First-principles data

* OH-terminated amorphous SiO$_{2}$ (4.1 OH nm⁻²), reaction RuCpEt(CO)2 → Ru(C5H5)Et(CO)* + CO (RuCpEt(CO)2 = dicarbonyl(cyclopentadienyl)(ethyl)ruthenium), 1.45 nm² periodic slab model: r²SCAN+rVV10 (remark: one patch of a glass that a learned potential made; the slab has a lower form) Ru-O distance at the transition state (a bond that the reaction forms) 2.60 Å, Ru-C distance at the transition state (a bond that the reaction breaks) 2.56 Å, lower bound on the transition state's imaginary frequency 110 cm-1
* wurtzite ZnO with Cd on 25% of the cation sites, (0001) film at -1% biaxial strain, one quasi-random Zn36Cd12O48 cell: r²SCAN+rVV10 volume per cation site 25.10 Å³, c/a ratio 1.633, mean internal parameter u 0.3763, mean in-plane stress (positive if tensile) -1.8 GPa